compound; symmetry; functional; result; experiment
rhombohedral ZrCaO3; R-3, #148; DFT (PBEsol); "isotropic shear modulus μ (Hill approximation) 60.45 GPa; VRH-averaged elastic modulus E 157.9 GPa; C11 261.4 GPa; C12 131.2 GPa; C13 77.83 GPa"; ZrCaO3 (Pnma): Young's modulus = 180 GPa (ceramic)
BaSrY2Se6; Cm; DFT (PBEsol); "isotropic shear modulus μ (Hill approximation) 13.75 GPa; VRH-averaged elastic modulus E 35.80 GPa; VRH Poisson's ratio 0.302; polycrystalline P-wave velocity 3.217 km s⁻¹; v_t (polycrystal) 1.715 km s⁻¹"; -